DFT results

- cobalt metal (Co), (0001) thin film, ~8 Å thick, outermost Co replaced by Fe: DFT (PBE) average DOS within approximately ±0.2 eV of the Fermi level 1.212 states/eV per atom, degree of spin polarisation around EF -49.57 %, maximum local spin moment 2.427 Bohr magnetons
- GeSi4C4Sn (space group P3m1), B-on-C substitution (site 1 of 4), site fraction 1/12: DFT (PBE) average DOS within approximately ±0.4 eV of the Fermi level 0.077 states/eV per atom
- ordered Sc0.6In0.4N (space group Immm): DFT (PBE) (remark: without LO-TO splitting) highest Γ-point phonon frequency 585 1/cm
- YInAl2O6 (space group Imm2): DFT (PBE) ΔH_mix relative to YAlO3 (Imma) and InAlO3 (Imma) 11.18 meV/atom
- 2H-carborundum, (10-10) surface, 10.6 Å film with H-terminated surfaces: DFT (LDA) electron affinity 2.5 eV
- PtInGa (space group F-43m), (110) surface, 6.5 Å film: DFT (PBEsol) average DOS within approximately ±0.2 eV of the Fermi level 0.612 states/eV per atom
- In2Ga2As3Sb (space group R3m): PET-MAD-S 1.6 (machine-learned potential) single-crystal elastic constant C44 25.37 GPa, Hill-averaged Poisson ratio 0.276, theoretical Vickers hardness (Hv, empirical model) 4.371 GPa, aggregate compressional wave velocity VP 4.137 km/s, polycrystalline transverse sound velocity 2.300 km/s, Debye characteristic temperature from elastic data 253.7 K
- indium mononitride (InN) (space group F-43m), Si-on-In substitution, site fraction 1/16: DFT (r2SCAN) lattice parameter a 4.956 Å, average distance from the dopant site to its 4 nearest neighbors 1.797 Å, volumetric strain based on volume per atom -2.901 %